DFT results

quartz-type GeO2, Ga substitutional on Ge, x_Ga = 16.7% | HSE06 | net spin magnetic moment per cell: 1 μB